[transition-state theory with Eckart tunneling on r²SCAN-D4//ωB97X-D3(BJ)] the gas-phase reaction Ti(N(CH3)2)4 + Si(NH2)4 → Ti(NHSi(NH2)3)(N(CH3)2)3 + HN(CH3)2, second reactant: a molecular model of an amino group; surface modeled: silicon nitride (remark: not checked against measurements; another of the model's groups binds in the highest saddle, which may lie too low): log₁₀ of the second-order rate constant (cm³ molecule⁻¹ s⁻¹) in the infinite-pressure limit at 100 °C = -21.5, log₁₀ of the second-order rate constant (cm³ molecule⁻¹ s⁻¹) in the infinite-pressure limit at 200 °C = -20.5, log₁₀ of the second-order rate constant (cm³ molecule⁻¹ s⁻¹) in the infinite-pressure limit at 300 °C = -19.9, log₁₀ of the second-order rate constant (cm³ molecule⁻¹ s⁻¹) in the infinite-pressure limit at 400 °C = -19.3
[r2SCAN] (100) face of Si₀.₅Ge₀.₅, 2×1 reconstructed and covered with one hydrogen per dimer atom, after gaining 2.4 HCl units per square nanometer, recoil ejection of SiCl3 from the surface, kick along the outward normal to the group SiCl3 as a whole, which has 1 Si-Ge bond to the surface and whose Si lies 1.08 Å below the highest atom, 1.22 nm² cell at 0 K: pre-kick Si-Ge surface-attachment bond length = 2.36 angstrom, mean Si-Cl bond length within the group (before the kick) = 2.05 Å, group Bader charge q_Bader before recoil = -0.08 e
[HSE06] near-interfacial V_O in an amorphous ZrO₂/SiO₂ bilayer, both layers amorphous, 5.6 Å into the amorphous ZrO2 from interface 1, at a site bonded to 3 Zr (remark: one site in one model; this method missed its lab check): isotropic Zr-91 hyperfine coupling constant of the atom with the largest spin density, charge state +1 = -103.5 MHz
[r2SCAN] a-InGaZnO₄, O atom (bonded to 3 In and 1 Ga; 3.85 Å from the defect) at an O vacancy (charge +2; the missing O was bonded to 1 In and 3 Zn; nearest metals Zn at 2.0 Å, Zn at 2.1 Å, In at 2.3 Å, Zn at 2.6 Å and In at 3.2 Å) (remark: not checked against measurements; a learned potential made the glass; without the cell's charged background, about 0.2 eV higher per unit of positive charge; with the core hole its sign may differ): initial-state chemical shift of the O 1s binding energy from its mean in the defect-free film = -0.17 eV, O 1s binding energy shift without final-state effects, relative to the same atom in the absence of the defect = -0.03 eV
[PBE0-D3(BJ)//ωB97X-D3(BJ)] e + OsO₂F → F + OsO₂+ + 2e (dissociative ionization, gas phase) (remark: not checked against measurements): 0 K thermochemical limit for the reaction = 14.90 eV
[r²SCAN+rVV10] polar o-phase (Pca21) Hf₀.₅Zr₀.₅O₂ (011) film with 8 layers of metal ions and vacuum on both sides, polar axis c, Hf and Zr in alternate planes, with 3 H2O taken up on each face per 37 Å² cell (remark: not checked against measurements; sensitive to the arrangement of H; the k-mesh can miss a band edge): ionization energy at the positive polar face = 4.68 eV, ionization potential of the negatively polarized surface = 6.98 eV, EA (positive polar face) = 1.66 eV, electron affinity of the negative polar surface = 3.96 eV, calculated E_gap (counting any surface states) = 3.0 eV
[HSE06 on r²SCAN geometries] a-InGaZnO (In:Ga:Zn = 4:2:3), O atom (bonded to 2 Ga and 1 Zn; 3.93 Å from the defect) at interstitial H (charge -1; as a hydroxyl; nearest metals Ga at 2.4 Å, Zn at 2.6 Å, Zn at 2.8 Å, In at 2.9 Å and Ga at 3.0 Å) (remark: such values missed their lab check; a learned potential made the glass; metals trap two of the electrons, and in HSE06 such forms are almost never as stable as charge +1): ¹⁷O quadrupolar coupling constant C_Q = 4.57 MHz
[r²SCAN on HSE06 geometries] 4H-SiC (P63mc), Cl on C's site next to a vacancy of Si, 4H polytype, charge +2, spin 3/2, on the hexagonal site of Si and the quasi-cubic site of C, about Cs symmetry, nucleus: Si with 4 C at 1.84 to 1.89 Å, 1.84 Å from the atom with the most spin, mean of 4 alike (remark: a state with opposed spins is lower; the ground state is unsure; the isotropic part lacks core polarization): A_iso(²⁹Si) = 11.0 MHz, anisotropic HF interaction constant b for ²⁹Si (defined by A∥ = a + 2b) = 0.20 MHz
[PBEsol + Landauer transport] fluorite CoSi₂ Σ11 (113)[1-10] symmetric tilt boundary with Sn replacing Co, 1.07 solute atoms per nm² (remark: the same calculation in r2SCAN missed its lab check on pure metals' clean boundaries; may not be converged): solute contribution to the specific grain boundary resistance = 0.47 fΩ m², AR = 2.34 fΩ m², average electron reflection coefficient = 65.5 %, ballistic Landauer conductance per unit area = 0.2797 ×10¹⁵ S/m²
[rev-vdW-DF2] *CH₃C(CH)CH₂ + *O → *CH₃C(CH)CH + *OH on W(110): transition-state C–H bond length for the bond being broken = 1.52 angstrom, forming H-O bond distance at the TS = 1.21 angstrom, magnitude of the imaginary vibrational wavenumber at the saddle point, slab kept rigid = 1306 cm^-1, q_ads(TS), net Bader charge = -1.97 e, ZPVE correction to the forward barrier height = -0.10 eV
[rev-vdW-DF2] SiBr₂I₂ on the Si-terminated (111) surface of C54-phase TiSi₂: shortest I–Ti bond length between adsorbate and surface = 3.08 angstrom, Br–Si bond length in the adsorbate = 2.23 angstrom, maximum Si–I bond distance in the adsorbate = 2.55 angstrom
[ωB97M-V/C-PCM//B3LYP-D4] aqueous-phase reaction of SiH₃–OSiH₃ (HSQ cluster model) with HF plus H₃O⁺ that breaks the Si–O bond, 3 further explicit waters, etchant at 1 mol/L, its parts already together, associative path (remark: this method missed its lab check; no saddle was found, so a constrained structure stands in for it): Gibbs free energy of TS3 (Si-O bond cleavage) relative to the separated reactants at 25 °C = 36.7 kJ/mol
[r2SCAN] an interstitial H2 molecule in amorphous Ga2O3, mean over sites beside voids, Fermi level at the conduction band minimum, against H2 gas (remark: a learned potential made the glass; not checked against measurements): defect formation energy ΔE_f (charge state 0, H₂ not dissociated) = 0.12 eV
[PBE0-D3(BJ)//ωB97X-D3(BJ)] HfCl₄ + Zn(C₂H₅)₂ → Hf(C₂H₅)Cl₃ + Zn(C₂H₅)Cl (gas-phase ligand exchange) (remark: not checked against measurements): 298 K reaction enthalpy = 18.5 kJ/mol
[HSE06] amorphous In-Ga-O with In:Ga = 1:1, O vacancy (charge +1; the missing O was bonded to 3 In and 1 Ga; nearest metals Ga at 1.8 Å, In at 2.3 Å, In at 2.6 Å, In at 2.7 Å and Ga at 3.6 Å) (remark: not checked against measurements; a learned potential made the glass): ΔE vs. the mean of the q+1 and q−1 charge states (state q never stable if ΔE > 0) = 0.96 eV
[r2SCAN] a-InGaZnO (In:Ga:Zn = 2:1:1), O atom (bonded to 3 In and 1 Ga; 2.61 Å from the defect) at an O vacancy holding one H (charge +1; as H on metal; the missing O was bonded to 2 In, 1 Ga and 1 Zn; nearest metals In at 2.1 Å, Zn at 2.2 Å, In at 2.2 Å, Ga at 2.5 Å and Zn at 3.0 Å) (remark: not checked against measurements; a learned potential made the glass; without the cell's charged background, about 0.2 eV higher per unit of positive charge; with the core hole its sign may differ): initial-state chemical shift of the O 1s binding energy from its mean in the defect-free film = 0.51 eV, O 1s binding energy shift without final-state effects, relative to the same atom in the absence of the defect = 0.11 eV
[r2SCAN] C1 Mo1 (No. 187), Ru diffusion by exchange with a vacancy, on C's site, paired with a vacancy of C: net atomic charge of Ru from Bader analysis, lowest-energy state = -0.35 e, m_Ru, lowest-energy state = 0.0 μB, relaxation volume Ω_rel of the lowest-energy state = 10.9 Å³, closest Ru-Mo contact in the lowest-energy structure = 2.35 angstrom, closest Ru-C contact in the lowest-energy structure = 2.36 angstrom
[PBEsol on HSE06 geometries] C (Fd-3m), Mg on C's site, charge -1, spin 1/2, about C3v symmetry, nucleus: C with 4 C at 1.49 to 1.56 Å and 1 Mg at 2.55 Å, 1.49 Å from the atom with the most spin, mean of 3 alike (remark: not a gapped ground state in this method): isotropic ¹³C hyperfine coupling constant = -9.05 MHz, dipolar part of the ¹³C hyperfine interaction, (A∥ − A_iso)/2 = 1.42 MHz, net spin within the atom's Voronoi cell = 0.007 electrons
[r²SCAN-D4//ωB97X-D3(BJ)] gas-phase dissociative electron attachment e⁻ + SiMe3(OiPr) → SiMe2(OiPr)⁻ + CH3 (remark: not checked against measurements): 0 K thermochemical limit for the reaction = 2.84 eV
[r²SCAN+rVV10 with HSE06 band edges] As2Se3 (C2/m), interstitial W (remark: a lower state may be missing; a charge may not be stable; a further charge may be stable; this method missed its lab check): highest stable charge state = 5 e, lowest value of q among the stable charge states = -2 e
[RPBE//rev-vdW-DF2] surface reaction SiH₂N(C(CH₃)(NCH₃))(CH₃)(ads) → SiHN(C(CH₃)(NCH₃))(CH₃)(ads) + H(ads) on Ir(111) (remark: the saddle is mainly another motion than the bond's breaking): E_TS − E_IS, with the adsorbed reactant as initial state = 0.03 eV
[r²SCAN+rVV10] clean (0001) surface of cobalt, Si atom (bonded to N and 3 C) of intact adsorbed SiMe3(NMe2), coverage 1.19 per nm²: d(Si–N) = 1.81 angstrom, shortest Si–C bond length = 1.86 angstrom, maximum bond distance r_max(Si–C) = 1.88 angstrom, z coordinate relative to the highest non-hydrogen atom of the slab without adsorbate = 3.6 angstrom
[a mean-field microkinetic model on optB88-vdW//rev-vdW-DF2 (worse than guessing on published processes)] three-pulse thermal ALD process for Al₃Sc with ScI₃ first, AlI₃ second and H₂ third on Al- and Sc-co-terminated Al₃Sc(111), doses: 10 Pa for 2 s then 100 Pa for 10 s then 100 Pa for 10 s, with 5 s purges (remark: this model missed its lab check; etching, with solid ScI3 favoured; that may be false, as this functional puts deposition too far uphill; the amount may depend on the film's assumed reach): net Al GPC at 300 °C = -11 atoms/nm², net Sc GPC at 300 °C = -3.6 atoms/nm²
[PBEsol] bare Ru(0001), band of the C-H stretch of CH bonded to two C and Ru (the higher in wavenumber of 2 such; 3 modes per cell) at the reacting site after the step aniline → NHPh* + H* (aniline dissociates at a bond to H), 1.0 nm² cell (remark: such values missed their lab check in r2SCAN+rVV10; the product may have lower forms): intensity-weighted mean harmonic frequency = 3062 cm^-1
[r2SCAN] layered hexagonal (held flat) AlN with Mg on 8.33% of the cation sites and Ta on 4.17% of the cation sites, stress-free, one quasi-random Al42Mg4Ta2N48 cell (remark: not checked against measurements): relative energy (wurtzite phase = 0) = 174.6 meV per formula unit
[B3LYP-D4/C-PCM] fourth transition state in the aqueous cleavage of the Si-Ge bond of Si(OSiH3)(GeH3)2-GeH3 (a cluster model of SiGe under its native oxide) by HF2⁻, 3 further explicit waters, etchant at 1 mol/L, associative path; at this point: 2 H transfers: length of the Si–Ge bond to the leaving group = 4.868 angstrom, magnitude of the imaginary vibrational frequency = 146 cm^-1
[RPBE//r²SCAN+rVV10] Cu(s) (Fm-3m), etch reaction Cu(s) + 2 HCl(g) + 2 N2H4(g) → CuCl2(N2H4)2(g) + H2(g) (remark: only r2SCAN+rVV10 has a lab check's verdict): overall reaction energy, normalised to the number of atoms removed = -0.63 eV
[r²SCAN+rVV10] TaF₅(ads) on a-HfO₂, OH site density 6.7 /nm², coverage 0.84 per nm², intact (remark: one small patch, and a learned potential made the glass): E_def,surf = 2.72 eV, adsorbate distortion energy = 3.30 eV, adsorbate-surface interaction energy E_int at the adsorbed geometry = -8.58 eV, ΔE_c,nl on adsorption (nonlocal dispersion term) = -0.49 eV, ΔZPE_ads = 0.05 eV, highest-frequency harmonic mode of the adsorbate = 691 cm^-1
[r²SCAN+rVV10] β-Si3N4(0001) with 6.0 NH2 and 6.0 NH per nm², reaction N-SiH2(NEt2)* + NH3 → N-SiH2(NH2)* + HNEt2 (co-reactant's ligand exchange; following N-H* + SiH2(NEt2)2 → N-SiH2(NEt2)* + HNEt2; the grafted Si is bonded to one NH of the surface), 1.50 nm² cell (remark: this method missed its lab check on barriers): activation barrier from the adsorbed state = 1.42 eV, E_TS relative to separated reactants = 1.11 eV, reverse barrier from the adsorbed products = 1.32 eV, overall activation energy, largest rise from any state to a later one, with desorption included = 1.42 eV
[ωB97M-V without VV10//ωB97X-D3(BJ)] gaseous SnHEt2, name: diethylhydridotin (remark: not checked against measurements): orientationally averaged static electronic polarizability = 14.6 Å³
[LAK on r²SCAN geometries] amorphous Ga-Zn oxide (Ga:Zn = 1:1), O atom (of a hydroxyl; neighbours Ga at 1.83 Å (which has 4 O), Zn at 2.03 Å (4 O); H at 0.997 Å; 1.0 Å from the defect) at interstitial H (charge -1; as a hydroxyl; nearest metals Zn at 2.3 Å, Ga at 2.3 Å, Ga at 2.5 Å, Ga at 3.2 Å and Zn at 3.3 Å) (remark: such values missed their lab check; a learned potential made the glass; it may ionize in a larger cell; metals trap two of the electrons, and in HSE06 such forms are almost never as stable as charge +1; includes a lasting rearrangement of the glass): ¹⁷O quadrupolar coupling constant C_Q = 6.60 MHz, electric-field-gradient (EFG) asymmetry η = 0.48
[r²SCAN+rVV10] hydroxylated α-Al₂O₃(0001) termination with 15.3 μ-OH/nm², B atom (bonded to 3 C, and to O of the surface) of intact adsorbed BMe3, coverage 0.73 per nm²: shortest B–C bond length = 1.62 angstrom, maximum bond distance r_max(B–C) = 1.63 angstrom, length of the B-O bond to the substrate = 1.70 angstrom, z coordinate relative to the highest non-hydrogen atom of the slab without adsorbate = 2.0 angstrom